Simulation summary

crystal, symmetry, system, method, remark, conduction-band discontinuity ΔEC with respect to CdTe (one-shot GW) [eV], G₀W₀ VBO for holes coming from CdTe [eV], G0W0 limiting barrier height from CdTe [eV]
Sr4Sm4Ga3AlO16, P-1, "(001) surface, against: CdTe", band alignment in G0W0 (on r2SCAN's bands), 4f levels left out, 4.99, -0.45, -0.45